{"compound": "Tl2Ni2TeO6", "space_group": "#12", "method": "r2SCAN+U", "electrons per atom (filled shells, Te 5s)": 0.7, "band centre from the valence band top (filled shells, Te 5s) [eV]": -9.82, "electrons per atom (filled shells, Te 5p)": 1.3, "band centre from the valence band top (filled shells, Te 5p) [eV]": -5.82, "electrons per atom (filled shells, O 2p)": 5.0, "band centre from the valence band top (filled shells, O 2p) [eV]": -3.11}
{"compound": "NbFe2Ni8", "space_group": "C2/m", "method": "r2SCAN meta-GGA", "electrons per atom (filled shells, Nb 4d)": 4.5, "band centre from the Fermi level (filled shells, Nb 4d) [eV]": -3.37, "electrons per atom (filled shells, Fe 3d)": 6.6, "band centre from the Fermi level (filled shells, Fe 3d) [eV]": -3.51, "electrons per atom (filled shells, Ni 3d)": 8.8, "band centre from the Fermi level (filled shells, Ni 3d) [eV]": -2.26}